Computed values

Task: estimate the optB88-vdW result for TiBi (space group P63/mmc) (started as P63/mmc) (remark: doubtful: it includes the strain energy of another functional's geometry).
Answer: E − E(CsCl-type) -147.4 meV atom⁻¹

Task: estimate the PBEsol result for EuHg (space group R-3m).
Answer: E − E(CsCl-type) 213.7 meV atom⁻¹, polycrystalline Poisson's ratio ν (Hill average) 0.364, longitudinal acoustic velocity (polycrystalline average) 2.162 km s⁻¹, polycrystalline shear wave velocity 1.000 km s⁻¹ and Debye temperature from elastic wave velocities 106.5 K

Task: estimate the WC result for PdIn (space group P6/mmm) (remark: doubtful: it includes the strain energy of another functional's geometry).
Answer: E − E(CsCl-type) 22.03 meV atom⁻¹

Q: What does PET-MAD-S 1.6 (machine-learned potential) give for AgSn (space group P4mm)?
A: The E − E(CsCl-type) is -73.09 meV atom⁻¹.

Task: estimate the r²SCAN-L result for NiAl (space group R-3m) (remark: doubtful: it includes the strain energy of another functional's geometry).
Answer: E − E(CsCl-type) 243.6 meV atom⁻¹

Task: estimate the MACE-MPA-0 (machine-learned potential) result for L10 FePd (space group P4/mmm).
Answer: E − E(CsCl-type) -110.2 meV atom⁻¹